Ti on Hf's site in monoclinic HfO2 (P21/c) (net spin 1 μB at charge +1 and 0 μB at charge 0) was studied in DD-r2SCAN + one-dimensional multiphonon theory with HSE06 coupling (remark: the carrier changes its orbital on the way; the host also self-traps holes; from an extrapolated curve; near or past the s-wave limit, so it only shows fast capture; such values missed their lab check badly, and real capture can be far faster), where its direct multiphonon-emission cross section for valence-band hole capture at 300 K, q = 0 equals 2.3e-14 cm².